Calculated properties

With r2SCAN+D3(BJ), we obtain for PtSnZrSe3Te3 (Cm, no. 8) (+1.6% isotropic strain within the (100) plane) a cell volume per atom of 27 A^3/atom.

With r2SCAN, we obtain for Pb4Mg4Te3SSe4 (P1, no. 1) a cell volume per atom of 27 A^3/atom.

Calculations on Mn2WMgB4 (Pmmm, no. 47) with SevenNet-l3i5 (machine-learned potential) yield a cell volume per atom of 10 A^3/atom.

Calculations on Nb4InGaC2 (P-6m2) (-2.4% biaxial strain in the (0001) plane) with PET-MAD-S 1.6 (machine-learned potential) yield a cell volume per atom of 15 A^3/atom.